First-principles data

[PET-OMat-S (machine-learned potential)] Sc2Zr2FeRuCo2 (I4mm), +2.4% biaxial strain in the (001) plane: lowest optical phonon at the zone centre (negative if imaginary) = 104.1 cm⁻¹
[DFT-PBEsol] Rb2BiSbO4 (C2), +1.5% uniaxial strain along [100]: lowest optical phonon at the zone centre (negative if imaginary) = 53.50 cm⁻¹, mean electronic relative permittivity = 3.915, long-wavelength refractive index (mean over directions) = 1.979
[DFT-r2SCAN] CaScCu2Pb2 (P-3m1, trigonal), ε_biax = +0.5% in the (0001) plane: lowest optical phonon at the zone centre (negative if imaginary) = 57.54 cm⁻¹
[DFT-HSE06] Al5N4P (Imm2, orthorhombic): lowest optical phonon at the zone centre (negative if imaginary) = 156.1 cm⁻¹
[PET-OMat-S (machine-learned potential)] RuIrPbO6 (P312, trigonal), at 8 GPa: lowest optical phonon at the zone centre (negative if imaginary) = 65.08 cm⁻¹
[HISS] AuLi3 (Pm-3m, cubic): lowest optical phonon at the zone centre (negative if imaginary) = 180.5 cm⁻¹
[r2SCAN+D3(BJ)] GaTaO4 (F-43m, cubic): lowest optical phonon at the zone centre (negative if imaginary) = -25.43 cm⁻¹, mean electronic relative permittivity = 2.247, long-wavelength refractive index (mean over directions) = 1.499, birefringence (extraordinary less ordinary index) = 0.000
[DFT-PBEsol] AgCuTl2S4 (I-42m, tetragonal), ε_biax = +3.6% in the (001) plane: lowest optical phonon at the zone centre (negative if imaginary) = 44.72 cm⁻¹
[r2SCAN+D3(BJ)] MgTl2Se4 (R-3m, rhombohedral): lowest optical phonon at the zone centre (negative if imaginary) = 20.26 cm⁻¹
[DFT-PBEsol] P2O2Te (I4/mmm): lowest optical phonon at the zone centre (negative if imaginary) = -382.8 cm⁻¹
[DFT-r2SCAN] Ag4SrP2 (R-3m, rhombohedral): lowest optical phonon at the zone centre (negative if imaginary) = 37.40 cm⁻¹
[DFT-PBEsol] YIn2GaN4 (Pm): lowest optical phonon at the zone centre (negative if imaginary) = 82.19 cm⁻¹
[DFT-PBEsol] Sc3GaAlN5 (I4mm, tetragonal): lowest optical phonon at the zone centre (negative if imaginary) = 92.21 cm⁻¹
[DFT-PBEsol] Ag3NbSe4 (P-43m, cubic): lowest optical phonon at the zone centre (negative if imaginary) = 43.85 cm⁻¹, mean electronic relative permittivity = 6.109, mean lattice thermal conductivity at 300 K = 2.750 W/(m K), mean lattice thermal conductivity at 300 K with a single isotope of each element = 2.767 W/(m K), long-wavelength refractive index (mean over directions) = 2.472, birefringence (extraordinary less ordinary index) = 0.000
[PET-OMat-S+D3(BJ) (machine-learned potential)] Ga3Al2PAs4 (R3m), -2.4% uniaxial strain along [11-20]: lowest optical phonon at the zone centre (negative if imaginary) = 42.43 cm⁻¹
[PET-OMat-S+D3(BJ) (machine-learned potential)] BeMgSn2P4 (I-42m), on the lattice of BeMgSn2As4: lowest optical phonon at the zone centre (negative if imaginary) = 92.93 cm⁻¹
[PET-OMat-S (machine-learned potential)] MgTiFe4 (F-43m, cubic): lowest optical phonon at the zone centre (negative if imaginary) = 175.2 cm⁻¹
[DFT-r2SCAN] Pd3In (Pm-3m, cubic), [110] axis strained uniaxially by -1.6%: lowest optical phonon at the zone centre (negative if imaginary) = 115.8 cm⁻¹
[DFT-r2SCAN] Cu4Ni2Sn3Sb3 (R32, rhombohedral), (11-20)-plane biaxial strain: +3%, cell clamped out of plane: lowest optical phonon at the zone centre (negative if imaginary) = 71.98 cm⁻¹
[DFT-PBEsol] Hf2ZrTa3Mn6 (Cmmm, orthorhombic): lowest optical phonon at the zone centre (negative if imaginary) = 91.72 cm⁻¹
[PET-OMAD-S (machine-learned potential)] CuSnAsTe (R3m, rhombohedral): lowest optical phonon at the zone centre (negative if imaginary) = 32.01 cm⁻¹
[PET-OMat-S (machine-learned potential)] Mo6RuAg (Pm-3, cubic): lowest optical phonon at the zone centre (negative if imaginary) = 102.0 cm⁻¹
[PET-MAD-S 1.6 (machine-learned potential)] HfSiC2 (P63mc): lowest optical phonon at the zone centre (negative if imaginary) = 63.39 cm⁻¹, mean lattice thermal conductivity at 300 K = 41.76 W/(m K), lattice thermal conductivity across the c axis at 300 K = 48.31 W/(m K), lattice thermal conductivity along the c axis at 300 K = 28.64 W/(m K), mean lattice thermal conductivity at 300 K with a single isotope of each element = 43.13 W/(m K)
[rVV10] HfPt2S4Se2 (P-3m1, trigonal): lowest optical phonon at the zone centre (negative if imaginary) = 23.72 cm⁻¹